DFT results

| Formula | Space group | Case | Theory | Ionization energy [eV] | lab value |
|---|---|---|---|---|---|
| In2Ga2AlP5 | R3m | (11-20) surface plane, 4.0 Å thin film | DFT-PBEsol | 5.60 | - |
| hexagonal zinc sulfide | - | (11-20) surface plane, 5.8 Å thin film | HSE06@PBE | 7.04 | ZnS (phase not stated): ionisation energy 7.5 eV |